Calculated properties

(102)-oriented Cu$_{2}$CdSiSe$_{4}$ surface (I$\bar{4}$2m), Se-terminated, with Cu$_{2}$CdSiSe$_{2}$ beneath, from the bulk band edges / r2SCAN meta-GGA / ionization energy: 5.23 eV